Simulation summary

We ran DFT (r2SCAN) on Cr2Nb2C3 [Cmcm] and found that its ρ_calc is 7.14 g/cm³, its energy relative to the most stable decomposition products is 183 meV per atom, its cohesive energy is 6.29 eV per atom and its total density of states (TDOS) at E_F is 0.38 per eV per atom. We ran DFT (r2SCAN) on Ga2Rh2Ba [I4/mmm] and found that its ρ_calc is 7.91 g/cm³, its energy relative to the most stable decomposition products is 201 meV per atom, its cohesive energy is 4.25 eV per atom and its total density of states (TDOS) at E_F is 0.51 per eV per atom. Experiment gives BiLi (P4/mmm) a density of 7.43 g/cm³ (tetragonal, X-ray). We ran r²SCAN+rVV10 on α-BiLi and found that its ρ_calc is 7.63 g/cm³, its energy relative to the most stable decomposition products is 11 meV per atom, its cohesive energy is 2.49 eV per atom and its total density of states (TDOS) at E_F is 0.31 per eV per atom. When Li2ZrN2 [P-3m1] is calculated with DFT (r2SCAN), the ρ_calc is 4.37 g/cm³, the energy relative to the most stable decomposition products is -114 meV per atom and the cohesive energy is 5.00 eV per atom. We ran DFT (r2SCAN) on Ga2Si2O7 [C2/m] and found that its ρ_calc is 4.47 g/cm³, its energy relative to the most stable decomposition products is 60 meV per atom and its cohesive energy is 5.71 eV per atom. When GaV2N MAX phase is calculated with DFT (r2SCAN), the ρ_calc is 6.61 g/cm³, the energy relative to the most stable decomposition products is 7 meV per atom, the cohesive energy is 5.11 eV per atom and the total density of states (TDOS) at E_F is 0.68 per eV per atom. We ran r²SCAN+rVV10 on In2Ag2TeSe3 [C2] and found that its ρ_calc is 5.80 g/cm³, its energy relative to the most stable decomposition products is 8 meV per atom and its cohesive energy is 3.23 eV per atom. Measurements on FeY2SbO7 (pyrochlore, Fd-3m) find a density of 5.811 g/cm³ (powder, calculated from X-ray cell). When FeY2SbO7 [Imma] is calculated with DFT (r2SCAN), the ρ_calc is 5.80 g/cm³, the energy relative to the most stable decomposition products is 10 meV per atom and the cohesive energy is 5.93 eV per atom. We ran DFT (r2SCAN) on Cs3Hg6Tl [R-3m] and found that its ρ_calc is 7.29 g/cm³, its energy relative to the most stable decomposition products is 33 meV per atom, its cohesive energy is 0.92 eV per atom and its total density of states (TDOS) at E_F is 0.73 per eV per atom. When Ni3Be2Si [P-3m1] is calculated with r²SCAN+rVV10, the ρ_calc is 6.53 g/cm³, the energy relative to the most stable decomposition products is 4 meV per atom, the cohesive energy is 5.05 eV per atom and the total density of states (TDOS) at E_F is 0.47 per eV per atom. When ordered InSb0.25As0.75 [P-43m] is calculated with r²SCAN+rVV10, the ρ_calc is 5.63 g/cm³, the energy relative to the most stable decomposition products is 18 meV per atom, the cohesive energy is 3.12 eV per atom and the total density of states (TDOS) at E_F is 0.00 per eV per atom. When IrErGe [Pnma] is calculated with DFT (r2SCAN), the ρ_calc is 13.02 g/cm³, the energy relative to the most stable decomposition products is 28 meV per atom and the total density of states (TDOS) at E_F is 0.50 per eV per atom. In experiments on SnMn2S4 (tetragonal), the density is 4.15 g/cm³ (calculated from X-ray cell). We ran DFT (r2SCAN) on SnMn2S4 [Pnma] and found that its ρ_calc is 3.94 g/cm³, its energy relative to the most stable decomposition products is 46 meV per atom and its cohesive energy is 3.88 eV per atom. We ran DFT (r2SCAN) on Pd7Mo [P4/mmm] and found that its ρ_calc is 11.75 g/cm³, its cohesive energy is 4.37 eV per atom and its total density of states (TDOS) at E_F is 0.625 per eV per atom. We ran DFT (r2SCAN) on HfNi2Sb [P63/mmc] and found that its ρ_calc is 11.15 g/cm³, its energy relative to the most stable decomposition products is 50 meV per atom, its cohesive energy is 5.09 eV per atom and its total density of states (TDOS) at E_F is 0.66 per eV per atom. When BaGe4O9 (hexagonal) is measured, the density is 5.09 g/cm³. We ran DFT (r2SCAN) on BaGe4O9 [P-6c2] and found that its ρ_calc is 4.78 g/cm³, its energy relative to the most stable decomposition products is 22 meV per atom and its cohesive energy is 5.16 eV per atom. When Sr2Zn5Si3 [P4mm] is calculated with DFT (r2SCAN), the ρ_calc is 5.10 g/cm³, the energy relative to the most stable decomposition products is 3 meV per atom, the cohesive energy is 2.85 eV per atom and the total density of states (TDOS) at E_F is 0.25 per eV per atom. When Ag3SnTe4 [I-42m] is calculated with r²SCAN+rVV10, the ρ_calc is 6.16 g/cm³, the energy relative to the most stable decomposition products is 45 meV per atom, the cohesive energy is 2.96 eV per atom and the total density of states (TDOS) at E_F is 0.52 per eV per atom. When Ba5Sb2O2 [P4/mmm] is calculated with r²SCAN+rVV10, the ρ_calc is 5.36 g/cm³, the energy relative to the most stable decomposition products is 42 meV per atom and the cohesive energy is 4.49 eV per atom. When PbMgLu [I4/mmm] is calculated with DFT (r2SCAN), the ρ_calc is 8.94 g/cm³, the energy relative to the most stable decomposition products is -56 meV per atom, the cohesive energy is 3.39 eV per atom and the total density of states (TDOS) at E_F is 0.28 per eV per atom. When Tl3CdSr4 [I4/mmm] is calculated with r²SCAN+rVV10, the ρ_calc is 6.82 g/cm³, the energy relative to the most stable decomposition products is -2 meV per atom, the cohesive energy is 2.50 eV per atom and the total density of states (TDOS) at E_F is 0.42 per eV per atom. We ran DFT (r2SCAN) on In3PbO6 [R-3] and found that its ρ_calc is 7.69 g/cm³, its energy relative to the most stable decomposition products is 118 meV per atom and its cohesive energy is 4.25 eV per atom. We ran r²SCAN+U on V4NiCuO12 [C2] and found that its ρ_calc is 3.65 g/cm³ and its energy relative to the most stable decomposition products is 8 meV per atom. When K2Zn2O3 [P21/c] is calculated with DFT (r2SCAN), the ρ_calc is 4.12 g/cm³, the energy relative to the most stable decomposition products is 1 meV per atom and the cohesive energy is 3.43 eV per atom. We ran DFT (r2SCAN) on SrLi2SiTe4 [I-42m] and found that its ρ_calc is 4.39 g/cm³, its energy relative to the most stable decomposition products is -4 meV per atom and its cohesive energy is 3.34 eV per atom. We ran r²SCAN+rVV10 on ordered ZnTe0.25Se0.75 [P-43m] and found that its ρ_calc is 5.46 g/cm³, its energy relative to the most stable decomposition products is 20 meV per atom and its cohesive energy is 2.90 eV per atom. Measurements on NiNaO2 (C2/m) find a density of 4.72 g/cm³ (monoclinic low-temperature form). We ran r²SCAN+U on O'3-NiNaO2 and found that its ρ_calc is 4.80 g/cm³ and its energy relative to the most stable decomposition products is -28 meV per atom. When RhCa3C4 [C2/m] is calculated with DFT (r2SCAN), the ρ_calc is 3.51 g/cm³, the energy relative to the most stable decomposition products is 24 meV per atom, the cohesive energy is 5.56 eV per atom and the total density of states (TDOS) at E_F is 0.20 per eV per atom. When Au12TlSn6 [R-3] is calculated with r²SCAN+rVV10, the ρ_calc is 13.10 g/cm³, the energy relative to the most stable decomposition products is 35 meV per atom, the cohesive energy is 3.68 eV per atom and the total density of states (TDOS) at E_F is 0.31 per eV per atom. When 1T-GeTe2 is calculated with r²SCAN+rVV10, the ρ_calc is 6.39 g/cm³, the energy relative to the most stable decomposition products is 128 meV per atom, the cohesive energy is 2.92 eV per atom and the total density of states (TDOS) at E_F is 0.61 per eV per atom. We ran DFT (r2SCAN) on Zr3Er5N8 [R-3m] and found that its ρ_calc is 9.69 g/cm³, its energy relative to the most stable decomposition products is 0 meV per atom and its total density of states (TDOS) at E_F is 0.21 per eV per atom. We ran rev-vdW-DF2 on CdI2-type GeI2 [P-3m1] and found that its ρ_calc is 5.06 g/cm³ and its energy relative to the most stable decomposition products is -135 meV per atom.